formula; space group; system; theory; result
In₃MoO₆; R3; -; HSEsol; computed band gap 0.75 eV
NiCr₂ReO₆; R3̄; -; r2SCAN+U; bulk modulus 139 GPa
Co₃Si; Cmcm; double counting: fixed, bands: pbesol, kelvin: 600; PBEsol+DMFT at 600 K with a fixed double counting; minimum of the magnetic-ion character at the VBM and at the CBM (DMFT, 0 if gapless or if the gap is set by a wide band) 0.00 %
CaAl₂TaS₆; P1̄; -; r2SCAN+rVV10; computed smallest valence-to-conduction band separation at the same k-point 0.49 eV